Computed values

HSE06 ΔSCF on r2SCAN+rVV10 geometries run on dried a-SiO2 with strained, exposed Si atoms and 1.4 free OH groups per nm², C atom (bonded to 3 H and C; 1.8 Å above the adsorbate-free surface's top heavy atom) of intact adsorbed Hf(MeCp)2Me(OMe), coverage 0.69 per nm² (remark: its lab check passed, but had no case like this; one small patch, and a learned potential made the glass; the surface is metastable, as it has a lower form) finished: core-level C 1s binding energy (from the vacuum level of the adsorbate-free surface, calibrated to one measured line) = 290.49 eV